{"compound": "hcp Hf", "space_group": "P6₃/mmc", "system": "-0.5% biaxial strain in the (10-10) plane", "method": "HSEsol", "density of states within about 0.2 eV of the Fermi level [states/eV per atom]": 0.493, "mean Fermi velocity [10⁵ m/s]": 5.553, "energy relative to the unstrained cell [meV/atom]": 0.604, "mean in-plane stress, positive in tension [GPa]": -0.982}
{"compound": "tetragonal EuGe₂", "space_group": "I4/mmm", "method": "DFT-PBEsol", "density of states within about 0.2 eV of the Fermi level [states/eV per atom]": 1.599, "mean Fermi velocity [10⁵ m/s]": 1.842, "spin polarisation near the Fermi level [%]": 68.60, "largest spin moment on one atom [μB]": 6.626}
{"compound": "hexagonal NbRu₃", "space_group": "P6₃/mmc", "method": "DFT-HSE06", "density of states within about 0.2 eV of the Fermi level [states/eV per atom]": 0.867}
{"compound": "cubic Ba₄Cu", "space_group": "Pm3̄m", "method": "SG4", "density of states within about 0.2 eV of the Fermi level [states/eV per atom]": 1.159}